{"formula": "MoO2F2/AlH3(N(CH3)3) thermal ALD process for Mo on Mo(110)", "case": "doses: 10 Pa for 2 s then 100 Pa for 10 s, with 5 s purges", "xc": "a mean-field microkinetic model on RPBE//rev-vdW-DF2 (worse than guessing on published processes)", "remark": "this model missed its lab check; saturation is unsure, as dense layers rebuild the surface; the cycles deposit an excess of the co-reactant's metal, with solid Al2O3 favoured; the co-reactant alone keeps depositing its own metal", "net Mo growth per cycle (200 °C) [atoms/nm²]": 0.00, "net Mo growth per cycle (300 °C) [atoms/nm²]": 0.00, "net Mo growth per cycle (400 °C) [atoms/nm²]": 0.00}
{"formula": "thermal-mode ALD of MoSi2, step 1 MoO2Cl2, step 2 SiHCl3, step 3 H2, on the Si-terminated tetragonal MoSi2(112) growth surface", "case": "doses: 10 Pa for 2 s then 100 Pa for 10 s then 100 Pa for 10 s, with 5 s purges", "xc": "a mean-field microkinetic model on optB88-vdW//rev-vdW-DF2 (worse than guessing on published processes)", "remark": "this model missed its lab check; some by-products' volatility is assumed; saturation is unsure, as dense layers rebuild the surface; etching, with solid SiO2 favoured; that may be false, as this functional puts deposition too far uphill; etching may be this functional's error", "net Mo growth per cycle (400 °C) [atoms/nm²]": -0.62, "net Si growth per cycle (400 °C) [atoms/nm²]": -1.2}
{"formula": "MoI4/Si3H8 thermal ALD of Mo3Si (MoI4 dosed first) on Si-terminated Mo3Si(110)", "case": "doses: 10 Pa for 2 s then 100 Pa for 10 s, with 5 s purges", "xc": "a mean-field microkinetic model on r2SCAN+rVV10//rev-vdW-DF2 (worse than guessing on published processes)", "remark": "this model missed its lab check; growth from the precursor alone may be false; some by-products' volatility is assumed; unlimited, CVD-like growth from an endless supply of gas, off the film's composition, with solid MoI2 favoured", "net Mo growth per cycle (400 °C) [atoms/nm²]": 340, "net Si growth per cycle (400 °C) [atoms/nm²]": 690}